Simulation summary

Q: What does r²SCAN give for the Sr-Zn-Ga compound SrZnGa in Imm2, No. 44?
A: The net magnetic moment μ is 0.00 Bohr magnetons per atom.

Q: What does HSE06 give for Zn2Te3O8 in C2/c?
A: The net magnetic moment μ is 0.00 Bohr magnetons per atom.

Task: estimate the r²SCAN+U result for Fe6GaTi5O18 in P1.
Answer: net magnetic moment μ 0.50 Bohr magnetons per atom

In the lab, LaFeO3 (Pnma) shows a saturation moment per atom of 0.0088 μB (orthorhombic perovskite, single crystal, in a saturating field, weak ferromagnetic moment of canted antiferromagnet, bulk).
Q: What does r²SCAN+U give for orthorhombic lanthanum ferrite?
A: The net magnetic moment μ is 0.00 Bohr magnetons per atom.

Q: What does r²SCAN give for CaNbO3 (calcium niobium oxide) in Pnma, No. 62?
A: The net magnetic moment μ is 0.00 Bohr magnetons per atom.

Q: What does r²SCAN give for AgZnGaS3 (silver zinc gallium sulfide) in C222_1, No. 20?
A: The net magnetic moment μ is 0.00 Bohr magnetons per atom.

In experiments on FeF2 (amorphous), the saturation moment per atom is 1.3 μB (film, approximate; saturated at high field, below 21 K, magnetization).
Task: estimate the HSEsol result for FeF2 in P42/mnm.
Answer: net magnetic moment μ 0.00 Bohr magnetons per atom

Task: estimate the HSE06 result for NdSc(PO4)2 in I-4m2, No. 119 (remark: 4f moments left out).
Answer: net magnetic moment μ 0.00 Bohr magnetons per atom

Q: What does r²SCAN give for ScZrN2 (scandium zirconium nitride) in R-3m, No. 166?
A: The net magnetic moment μ is 0.00 Bohr magnetons per atom.

Task: estimate the r²SCAN result for Ca3UO6 in R-3.
Answer: net magnetic moment μ 0.00 Bohr magnetons per atom

Task: estimate the r²SCAN result for Ti4AgCdC2 (titanium silver cadmium carbide) in P-6m2, No. 187 (remark: the magnetic order is undecided).
Answer: net magnetic moment μ 0.07 Bohr magnetons per atom

Q: What does r²SCAN+rVV10 give for the Ba-Ga-Bi compound BaGaBi2 in I4/mmm, No. 139?
A: The net magnetic moment μ is 0.00 Bohr magnetons per atom.

Task: estimate the vdW-DF-cx result for AsTe2Se6 in C2/m, No. 12.
Answer: net magnetic moment μ 0.00 Bohr magnetons per atom

Task: estimate the HSE06 result for CdGa4P4S in R3m, No. 160.
Answer: net magnetic moment μ 0.00 Bohr magnetons per atom

Task: estimate the r²SCAN+rVV10 result for lead bismuth niobate (PbBi2Nb2O9) in I4/mmm, No. 139.
Answer: net magnetic moment μ 0.00 Bohr magnetons per atom

Task: estimate the PBEsol result for ZnAl5O8 (zinc aluminum oxide) in F-43m, No. 216.
Answer: net magnetic moment μ 0.00 Bohr magnetons per atom

Q: What does vdW-DF-cx give for InSiSe3 in R-3, No. 148?
A: The net magnetic moment μ is 0.00 Bohr magnetons per atom.

Q: What does r²SCAN+rVV10 give for Mg2GeSiAs4 in I-4?
A: The net magnetic moment μ is 0.00 Bohr magnetons per atom.

Task: estimate the r²SCAN result for Y4Au3Ge (yttrium gold germanide) in Amm2, No. 38.
Answer: net magnetic moment μ 0.00 Bohr magnetons per atom

Q: What does OFR2 give for V3Fe4Ga in R-3m?
A: The net magnetic moment μ is 0.00 Bohr magnetons per atom.

Task: estimate the rev-vdW-DF2 result for Bi2OSe2 in P4/nmm.
Answer: net magnetic moment μ 0.00 Bohr magnetons per atom

Q: What does r²SCAN give for thiospinel NiRh2S4?
A: The net magnetic moment μ is 0.00 Bohr magnetons per atom.

Task: estimate the r²SCAN result for the Lu-Co-Al compound Lu2CoAl3 in P6_3/mmc, No. 194.
Answer: net magnetic moment μ 0.00 Bohr magnetons per atom

Q: What does r²SCAN give for CsS3 in P-1?
A: The net magnetic moment μ is 0.00 Bohr magnetons per atom.

Q: What does optB86b-vdW give for Y4CI5 in C2/m, No. 12?
A: The net magnetic moment μ is 0.00 Bohr magnetons per atom.

Q: What does B3LYP give for LiCuZrTe3 (lithium copper zirconium telluride) in C2/m, No. 12?
A: The net magnetic moment μ is 0.00 Bohr magnetons per atom.

Task: estimate the r²SCAN result for the Ti-Cu-Ga compound Ti5CuGa3 in P6_3/mcm, No. 193 (remark: the magnetic order is undecided).
Answer: net magnetic moment μ 0.00 Bohr magnetons per atom

Q: What does vdW-DF-cx give for SbTeSe3 in P-1, No. 2?
A: The net magnetic moment μ is 0.00 Bohr magnetons per atom.

Task: estimate the r²SCAN result for Ca2CoRu3Si4 (calcium cobalt ruthenium silicide) in P-4m2, No. 115.
Answer: net magnetic moment μ 0.00 Bohr magnetons per atom

Q: What does r²SCAN give for 6H-LiBa3Ir2O9 (remark: the magnetic order is undecided)?
A: The net magnetic moment μ is 0.00 Bohr magnetons per atom.

Q: What does r²SCAN give for Tm3Rh4Cd in R-3m (remark: 4f moments left out)?
A: The net magnetic moment μ is 0.00 Bohr magnetons per atom.

Task: estimate the r²SCAN result for lanthanum pentaphosphide (LaP5) in P2_1/m, No. 11.
Answer: net magnetic moment μ 0.00 Bohr magnetons per atom